Relaxed structures from a DFT study of a Ga vacancy near the interface of pseudomorphic Al0.25Ga0.75N on GaN(0001)

They can include metastable forms and reference structures, such as a clean host or a free molecule. Learned potentials proposed many of the starting structures, and made any amorphous part.

A periodic cell (Al40Ga279N320, charge +1), relaxed in HSE06:
639
Lattice="12.7344 11.0283 0 -12.7344 11.0283 0 0 0 25.7721" pbc="T T T"
N -0.001 1.841 0.713
N -4.778 4.594 0.712
N -1.591 4.594 0.712
N 1.589 4.594 0.714
N 4.776 4.594 0.715
N -6.368 7.352 0.667
N -3.185 7.355 0.712
N -0.001 7.352 0.668
N 3.183 7.355 0.714
N 6.367 7.352 0.67
N -11.142 10.108 0.713
N -7.962 10.108 0.712
N -4.775 10.108 0.712
N -1.595 10.108 0.712
N 1.593 10.108 0.713
N 4.772 10.108 0.714
N 7.96 10.108 0.715
N 11.14 10.108 0.714
N -9.552 12.866 0.669
N -6.368 12.868 0.714
N -3.185 12.866 0.67
N -0.001 12.868 0.713
N 3.182 12.866 0.668
N 6.366 12.869 0.713
N 9.55 12.867 0.669
N -4.778 15.623 0.714
N -1.591 15.622 0.715
N 1.589 15.622 0.713
N 4.776 15.623 0.712
N -3.185 18.383 0.714
N -0.001 18.381 0.67
N 3.182 18.383 0.712
Ga -3.185 3.672 1.337
Ga 3.182 3.67 1.339
Ga -4.781 6.436 1.336
Ga -1.589 6.436 1.336
Ga 1.585 6.436 1.338
Ga 4.779 6.436 1.339
Ga -6.368 9.184 1.337
Ga -3.185 9.19 1.349
Ga -0.001 9.185 1.337
Ga 6.366 9.185 1.339
Ga -7.965 11.949 1.338
Ga -4.772 11.949 1.338
Ga -1.597 11.949 1.338
Ga -11.139 11.95 1.337
Ga 1.596 11.95 1.337
Ga 4.769 11.951 1.338
Ga 7.963 11.951 1.338
Ga 11.137 11.951 1.338
Ga -3.185 14.698 1.339
Ga 3.183 14.699 1.337
Ga 6.366 14.705 1.35
Ga -4.781 17.464 1.34
Ga -1.588 17.464 1.339
Ga 1.587 17.464 1.338
Ga 4.779 17.464 1.337
Ga -0.001 20.213 1.339
Ga -0.002 3.676 1.35
Ga -9.552 9.19 1.35
Ga 3.182 9.191 1.351
Ga 9.55 9.191 1.352
Ga -6.368 14.704 1.352
Ga 0 14.704 1.351
N -3.185 3.675 3.293
N -0.002 3.676 3.301
N 3.182 3.674 3.294
N -4.778 6.435 3.292
N -1.591 6.435 3.293
N 1.589 6.435 3.294
N 4.776 6.434 3.295
N -9.552 9.19 3.301
N -6.368 9.188 3.293
N -3.185 9.19 3.301
N -0.001 9.188 3.293
N 3.182 9.191 3.302
N 6.366 9.188 3.295
N 9.55 9.19 3.303
N -11.142 11.948 3.293
N -7.962 11.948 3.294
N -4.775 11.948 3.294
N -1.595 11.948 3.294
N 1.593 11.949 3.293
N 4.772 11.949 3.294
N 7.96 11.949 3.294
N 11.14 11.949 3.294
N -6.368 14.704 3.303
N -3.185 14.702 3.295
N -0.001 14.704 3.302
N 3.183 14.703 3.293
N 6.366 14.705 3.301
N -4.778 17.463 3.296
N -1.591 17.463 3.295
N 1.589 17.463 3.294
N 4.776 17.463 3.293
N -0.001 20.217 3.294
Ga -0.001 1.838 3.93
Ga -4.776 4.596 3.929
Ga -1.594 4.596 3.93
Ga 1.591 4.596 3.93
Ga 4.773 4.596 3.931
Ga -6.368 7.352 3.933
Ga -3.185 7.351 3.929
Ga -0.002 7.353 3.933
Ga 3.182 7.351 3.93
Ga 6.366 7.353 3.935
Ga -11.144 10.11 3.93
Ga -7.959 10.109 3.93
Ga -4.778 10.109 3.93
Ga -1.592 10.11 3.93
Ga 1.589 10.11 3.93
Ga 4.775 10.111 3.93
Ga 7.957 10.111 3.931
Ga 11.143 10.111 3.93
Ga -9.552 12.866 3.933
Ga -6.368 12.865 3.93
Ga -3.185 12.866 3.934
Ga -0.001 12.865 3.93
Ga 3.182 12.867 3.933
Ga 6.366 12.866 3.93
Ga 9.55 12.867 3.933
Ga -4.776 15.624 3.932
Ga -1.594 15.624 3.931
Ga 1.592 15.624 3.93
Ga 4.773 15.624 3.93
Ga -3.185 18.38 3.932
Ga -0.001 18.381 3.934
Ga 3.183 18.38 3.93
N -0.001 1.838 5.886
N -4.776 4.596 5.886
N -1.593 4.596 5.886
N 1.59 4.596 5.886
N 4.774 4.595 5.888
N -6.368 7.352 5.888
N -3.185 7.352 5.886
N -0.002 7.353 5.888
N 3.182 7.352 5.887
N 6.366 7.352 5.89
N -11.144 10.11 5.886
N -7.96 10.109 5.886
N -4.777 10.109 5.886
N -1.593 10.109 5.886
N 1.59 10.11 5.886
N 4.774 10.11 5.887
N 7.957 10.11 5.888
N 11.142 10.11 5.887
N -9.552 12.866 5.888
N -6.369 12.866 5.887
N -3.185 12.866 5.889
N -0.001 12.866 5.886
N 3.182 12.867 5.888
N 6.366 12.867 5.886
N 9.55 12.867 5.888
N -4.776 15.624 5.889
N -1.593 15.624 5.888
N 1.591 15.624 5.886
N 4.774 15.624 5.886
N -3.185 18.38 5.889
N -0.001 18.381 5.889
N 3.183 18.38 5.886
Ga -3.185 3.678 6.521
Ga -0.002 3.677 6.521
Ga 3.181 3.676 6.52
Ga -4.776 6.433 6.521
Ga -1.594 6.433 6.521
Ga 1.59 6.433 6.52
Ga 4.773 6.433 6.521
Ga -9.552 9.19 6.521
Ga -6.368 9.19 6.521
Ga -3.185 9.19 6.521
Ga -0.002 9.191 6.521
Ga 3.181 9.191 6.52
Ga 6.365 9.192 6.521
Ga 9.55 9.191 6.521
Ga -11.145 11.947 6.521
Ga -7.96 11.946 6.521
Ga -4.777 11.946 6.521
Ga -1.592 11.946 6.521
Ga 1.59 11.947 6.521
Ga 4.774 11.949 6.52
Ga 7.957 11.949 6.52
Ga 11.142 11.948 6.521
Ga -6.369 14.703 6.521
Ga -3.185 14.704 6.521
Ga 0 14.704 6.52
Ga 3.183 14.705 6.521
Ga 6.366 14.706 6.521
Ga -4.776 17.461 6.522
Ga -1.593 17.462 6.521
Ga 1.592 17.461 6.521
Ga 4.774 17.462 6.521
Ga -0.001 20.22 6.521
N -3.185 3.678 8.477
N -0.002 3.677 8.48
N 3.18 3.675 8.476
N -4.777 6.434 8.477
N -1.594 6.434 8.477
N 1.589 6.433 8.477
N 4.773 6.434 8.479
N -9.552 9.19 8.48
N -6.369 9.191 8.478
N -3.185 9.19 8.48
N -0.001 9.191 8.478
N 3.181 9.191 8.479
N 6.365 9.191 8.479
N 9.55 9.191 8.481
N -11.145 11.947 8.478
N -7.961 11.947 8.478
N -4.777 11.946 8.477
N -1.592 11.947 8.478
N 1.591 11.947 8.478
N 4.774 11.949 8.477
N 7.957 11.95 8.476
N 11.141 11.949 8.477
N -6.368 14.703 8.481
N -3.185 14.704 8.479
N 0 14.704 8.479
N 3.183 14.705 8.478
N 6.366 14.706 8.48
N -4.776 17.461 8.482
N -1.593 17.462 8.479
N 1.592 17.461 8.477
N 4.774 17.462 8.478
N -0.001 20.219 8.477
Ga -0.001 1.838 9.112
Ga -4.776 4.597 9.113
Ga -1.595 4.597 9.112
Ga 1.59 4.596 9.111
Ga 4.77 4.594 9.107
Ga -6.368 7.352 9.11
Ga -3.185 7.351 9.113
Ga -0.003 7.352 9.11
Ga 3.179 7.353 9.109
Ga 6.365 7.353 9.107
Ga -11.144 10.11 9.112
Ga -7.959 10.109 9.112
Ga -4.778 10.109 9.113
Ga -1.592 10.109 9.112
Ga 1.588 10.111 9.112
Ga 4.772 10.113 9.109
Ga 7.957 10.114 9.107
Ga 11.145 10.112 9.11
Ga -9.553 12.865 9.109
Ga -6.369 12.862 9.11
Ga -3.185 12.863 9.108
Ga -0.001 12.864 9.112
Ga 3.182 12.868 9.11
Ga 6.366 12.867 9.112
Ga 9.55 12.869 9.109
Ga -4.776 15.622 9.11
Ga -1.592 15.623 9.108
Ga 1.593 15.624 9.112
Ga 4.773 15.625 9.112
Ga -3.184 18.38 9.11
Ga 0.001 18.382 9.107
Ga 3.183 18.379 9.112
N -0.001 1.837 11.071
N -4.774 4.598 11.071
N -1.596 4.598 11.071
N 1.592 4.597 11.071
N 4.768 4.593 11.065
N -6.368 7.353 11.066
N -3.185 7.35 11.071
N -0.002 7.353 11.066
N 3.178 7.351 11.068
N 6.365 7.353 11.071
N -11.146 10.111 11.072
N -7.958 10.11 11.071
N -4.779 10.11 11.072
N -1.591 10.11 11.071
N 1.588 10.111 11.071
N 4.773 10.114 11.068
N 7.956 10.116 11.065
N 11.146 10.113 11.069
N -9.553 12.865 11.066
N -6.369 12.86 11.069
N -3.185 12.863 11.064
N -0.001 12.863 11.071
N 3.182 12.868 11.066
N 6.366 12.865 11.071
N 9.55 12.869 11.066
N -4.775 15.623 11.075
N -1.592 15.623 11.067
N 1.594 15.625 11.071
N 4.772 15.626 11.071
N -3.184 18.379 11.075
N 0.001 18.382 11.064
N 3.183 18.378 11.071
Ga -3.185 3.677 11.707
Ga -0.003 3.677 11.695
Ga 3.178 3.671 11.705
Ga -4.779 6.435 11.707
Ga -1.593 6.435 11.707
Ga 1.585 6.434 11.705
Ga 4.766 6.43 11.691
Ga -9.552 9.19 11.695
Ga -6.369 9.187 11.707
Ga -3.185 9.19 11.696
Ga -0.002 9.188 11.707
Ga 3.181 9.191 11.694
Ga 6.365 9.199 11.691
Ga 9.55 9.199 11.684
Ga -11.143 11.948 11.706
Ga -7.964 11.946 11.705
Ga -4.775 11.946 11.706
Ga -1.593 11.946 11.706
Ga 1.593 11.948 11.706
Ga 4.771 11.952 11.705
Ga 7.96 11.954 11.705
Ga 11.14 11.952 11.705
Ga -6.375 14.699 11.684
Ga -3.178 14.697 11.695
Ga 0.003 14.702 11.694
Ga 3.184 14.703 11.706
Ga 6.366 14.707 11.695
Ga -4.778 17.462 11.691
Ga -1.583 17.459 11.695
Ga 1.591 17.462 11.706
Ga 4.777 17.463 11.707
Ga 0 20.217 11.706
N -0.003 3.677 13.645
N -9.554 9.19 13.645
N -3.185 9.191 13.646
N 3.185 9.189 13.646
N 9.548 9.198 13.635
N -6.376 14.702 13.635
N 0.001 14.703 13.646
N 6.366 14.707 13.645
N -3.185 3.644 13.669
N 3.18 3.64 13.67
N 4.797 6.444 13.654
N -4.807 6.452 13.669
N -1.564 6.452 13.669
N 1.559 6.45 13.669
N -6.369 9.156 13.67
N 0 9.156 13.669
N 6.368 9.166 13.654
N -11.116 11.964 13.67
N -7.993 11.963 13.669
N -4.747 11.966 13.671
N -1.622 11.964 13.669
N 1.622 11.964 13.67
N 4.745 11.967 13.669
N 7.988 11.968 13.67
N 11.111 11.968 13.669
N -3.178 14.668 13.659
N 3.183 14.67 13.669
N -4.806 17.478 13.686
N -1.559 17.474 13.659
N 1.561 17.478 13.669
N 4.805 17.48 13.669
N -0.004 20.183 13.671
Al 6.355 7.359 14.203
Ga -4.778 15.617 14.235
Ga -3.181 18.385 14.235
Ga -0.001 1.843 14.283
Ga -4.778 4.597 14.284
Ga -1.593 4.597 14.284
Ga 1.586 4.594 14.282
Ga 4.771 4.591 14.276
Al -6.368 7.352 14.271
Ga -3.186 7.354 14.284
Al -0.003 7.353 14.269
Ga 3.178 7.353 14.279
Ga -11.142 10.108 14.284
Ga -7.963 10.105 14.283
Ga -4.775 10.107 14.284
Ga -1.594 10.106 14.283
Ga 1.592 10.108 14.284
Ga 4.772 10.114 14.279
Ga 7.96 10.115 14.276
Ga 11.142 10.115 14.28
Al -9.555 12.863 14.269
Ga -6.372 12.863 14.28
Al -3.183 12.862 14.267
Ga 0.001 12.865 14.283
Al 3.182 12.868 14.269
Ga 6.365 12.873 14.283
Al 9.55 12.871 14.27
Ga -1.586 15.619 14.275
Ga 1.592 15.622 14.283
Ga 4.777 15.624 14.284
Al 0.002 18.381 14.266
Ga 3.184 18.382 14.283
N 6.157 7.473 16.09
N 0.003 1.879 16.241
N -4.807 4.58 16.242
N -1.563 4.58 16.242
N 1.557 4.579 16.242
N 4.794 4.571 16.243
N -6.367 7.352 16.167
N -3.186 7.387 16.242
N -0.004 7.352 16.166
N 3.174 7.385 16.241
N -11.113 10.091 16.243
N -7.993 10.084 16.241
N -4.746 10.09 16.243
N -1.621 10.087 16.242
N 1.623 10.09 16.242
N 4.742 10.102 16.242
N 7.988 10.105 16.243
N 11.122 10.111 16.242
N -9.555 12.863 16.168
N -6.379 12.881 16.242
N -3.179 12.853 16.167
N 0.001 12.897 16.243
N 3.181 12.869 16.166
N 6.365 12.907 16.242
N 9.551 12.872 16.168
N -4.809 15.346 16.166
N -1.552 15.599 16.241
N 1.563 15.606 16.242
N 4.805 15.608 16.242
N 0.012 18.381 16.167
N 3.186 18.414 16.241
N -2.962 18.547 16.166
Ga -3.186 3.676 16.847
Al -0.004 3.68 16.843
Ga 3.164 3.658 16.849
Ga -4.784 6.439 16.847
Ga -1.589 6.439 16.847
Ga 1.57 6.435 16.847
Al -9.553 9.186 16.843
Ga -6.368 9.179 16.847
Al -3.185 9.188 16.843
Ga 0 9.18 16.846
Al 3.182 9.191 16.843
Ga -11.14 11.949 16.847
Ga -7.981 11.933 16.848
Ga -4.77 11.943 16.848
Ga -1.589 11.938 16.848
Ga 1.601 11.949 16.847
Ga 4.764 11.966 16.847
Ga 7.964 11.974 16.849
Ga 11.14 11.973 16.848
Al 0.015 14.695 16.844
Ga 3.186 14.698 16.847
Al 6.366 14.711 16.843
Ga 1.599 17.462 16.848
Ga 4.785 17.466 16.847
Ga 0.003 20.214 16.848
Ga 4.737 6.404 16.872
Ga 6.373 9.238 16.872
Al 9.555 9.267 16.868
Al -6.432 14.661 16.868
Ga -3.13 14.666 16.869
Ga -1.534 17.433 16.869
N -0.002 3.678 18.735
N -9.553 9.189 18.735
N -3.184 9.191 18.735
N 3.184 9.19 18.735
N 9.549 9.202 18.744
N -6.379 14.699 18.744
N 0 14.703 18.736
N 6.366 14.706 18.735
N -3.185 3.641 18.804
N 3.181 3.638 18.806
N 4.798 6.448 18.811
N -4.809 6.453 18.804
N -1.562 6.453 18.804
N 1.555 6.451 18.804
N -6.369 9.153 18.804
N 0 9.152 18.804
N 6.365 9.163 18.811
N -11.113 11.966 18.804
N -7.997 11.962 18.805
N -4.744 11.966 18.805
N -1.622 11.962 18.804
N 1.625 11.966 18.804
N 4.742 11.971 18.804
N 7.99 11.968 18.806
N 11.109 11.971 18.805
N -3.175 14.66 18.81
N 3.183 14.668 18.804
N -1.55 17.474 18.81
N 1.562 17.479 18.804
N 4.808 17.481 18.804
N -0.002 20.181 18.805
N -4.804 17.477 19.045
Ga 0 1.85 19.413
Ga -4.783 4.594 19.411
Ga -1.588 4.593 19.411
Ga 1.58 4.591 19.413
Ga 4.771 4.586 19.428
Al -6.367 7.352 19.409
Ga -3.186 7.36 19.41
Al -0.005 7.352 19.41
Ga 3.166 7.364 19.417
Al 6.312 7.383 19.428
Ga -11.134 10.106 19.412
Ga -7.968 10.1 19.412
Ga -4.77 10.101 19.411
Ga -1.599 10.101 19.412
Ga 1.595 10.106 19.411
Ga 4.756 10.118 19.417
Ga 7.964 10.117 19.428
Ga 11.146 10.118 19.418
Al -9.555 12.864 19.412
Ga -6.373 12.857 19.418
Al -3.18 12.851 19.415
Ga 0.002 12.871 19.413
Al 3.181 12.87 19.41
Ga 6.365 12.88 19.413
Al 9.55 12.872 19.412
Ga -4.782 15.562 19.422
Ga -1.576 15.613 19.427
Ga 1.588 15.619 19.413
Ga 4.782 15.621 19.411
Ga -3.134 18.416 19.422
Al 0.013 18.383 19.415
Ga 3.187 18.388 19.412
N -6.368 7.353 21.298
N -0.001 7.352 21.298
N 6.36 7.356 21.308
N -9.552 12.866 21.299
N -3.184 12.864 21.3
N 3.182 12.867 21.298
N 9.55 12.867 21.299
N 0.001 18.381 21.3
N -0.001 1.876 21.368
N -4.809 4.577 21.367
N -1.561 4.577 21.367
N 1.558 4.577 21.369
N 4.805 4.576 21.376
N -3.185 7.39 21.367
N 3.181 7.39 21.37
N -11.112 10.091 21.368
N -7.993 10.09 21.368
N -4.744 10.09 21.367
N -1.625 10.09 21.367
N 1.623 10.09 21.367
N 4.742 10.092 21.37
N 7.99 10.093 21.376
N 11.11 10.093 21.37
N -6.369 12.901 21.37
N -0.001 12.903 21.368
N 6.366 12.904 21.369
N -4.808 15.596 21.375
N -1.559 15.604 21.375
N 1.558 15.605 21.368
N 4.807 15.605 21.367
N -3.177 18.422 21.375
N 3.183 18.418 21.368
Ga -3.185 3.67 21.974
Al -0.002 3.677 21.976
Ga 3.177 3.664 21.979
Ga -4.784 6.438 21.973
Ga -1.587 6.438 21.974
Ga 1.579 6.437 21.977
Ga 4.773 6.434 21.985
Al -9.552 9.19 21.975
Ga -6.368 9.18 21.974
Al -3.185 9.189 21.974
Ga -0.001 9.181 21.974
Al 3.181 9.192 21.978
Ga 6.365 9.191 21.985
Al 9.552 9.198 21.983
Ga -7.97 11.948 21.977
Ga -4.769 11.948 21.977
Ga -1.598 11.948 21.976
Ga -11.137 11.951 21.975
Ga 1.599 11.951 21.975
Ga 4.766 11.956 21.977
Ga 7.966 11.958 21.979
Ga 11.134 11.956 21.977
Al -6.373 14.698 21.983
Ga -3.179 14.689 21.984
Al 0.003 14.702 21.979
Ga 3.184 14.696 21.974
Al 6.366 14.707 21.975
Ga -4.783 17.465 21.976
Ga -1.577 17.464 21.984
Ga 1.587 17.465 21.976
Ga 4.783 17.466 21.974
Ga 0.001 20.211 21.977
N -3.185 3.637 23.928
N 3.182 3.636 23.931
N -0.001 3.677 23.867
N -4.811 6.453 23.928
N -1.559 6.453 23.928
N 1.556 6.453 23.93
N 4.808 6.453 23.933
N -9.552 9.19 23.867
N -6.368 9.151 23.928
N -3.185 9.191 23.866
N -0.001 9.151 23.929
N 3.183 9.19 23.868
N 6.366 9.152 23.933
N 9.55 9.191 23.871
N -11.11 11.967 23.929
N -7.995 11.967 23.93
N -4.742 11.967 23.93
N -1.627 11.967 23.93
N 1.625 11.967 23.929
N 4.74 11.967 23.93
N 7.992 11.968 23.931
N 11.107 11.968 23.93
N -6.369 14.704 23.871
N -3.184 14.664 23.933
N -0.001 14.704 23.869
N 3.183 14.665 23.929
N 6.366 14.705 23.866
N -4.81 17.481 23.928
N -1.558 17.481 23.933
N 1.557 17.481 23.93
N 4.809 17.481 23.928
N -0.001 20.179 23.93
Ga -0.001 1.844 24.534
Ga -4.781 4.593 24.532
Ga -1.589 4.593 24.533
Ga 1.585 4.593 24.535
Ga 4.777 4.591 24.538
Al -6.368 7.352 24.541
Ga -3.185 7.357 24.532
Al -0.002 7.352 24.542
Ga 3.18 7.358 24.537
Al 6.366 7.352 24.545
Ga -11.138 10.107 24.534
Ga -7.964 10.106 24.534
Ga -4.772 10.105 24.533
Ga -1.598 10.106 24.533
Ga 1.594 10.107 24.534
Ga 4.768 10.108 24.537
Ga 7.963 10.109 24.538
Ga 11.139 10.108 24.536
Al -9.552 12.865 24.544
Ga -6.369 12.869 24.536
Al -3.184 12.864 24.545
Ga -0.001 12.87 24.535
Al 3.182 12.867 24.543
Ga 6.366 12.873 24.535
Al 9.55 12.868 24.544
Ga -4.781 15.62 24.537
Ga -1.586 15.62 24.538
Ga 1.588 15.621 24.535
Ga 4.779 15.621 24.533
Ga -3.184 18.386 24.537
Al 0.001 18.381 24.545
Ga 3.183 18.386 24.533
